Simulation summary

* Cr4InGeN2 (#187): r²SCAN mean imaginary part of the interband dielectric function from 800 to 2500 nm 32
* intermetallic Fe4Rh (#139): r²SCAN mean imaginary part of the interband dielectric function from 800 to 2500 nm 31
* TaNbCTe2 (#156): r2SCAN+rVV10 mean imaginary part of the interband dielectric function from 800 to 2500 nm 25
* intermetallic TiRh3Ga2 (#123): r²SCAN mean imaginary part of the interband dielectric function from 800 to 2500 nm 28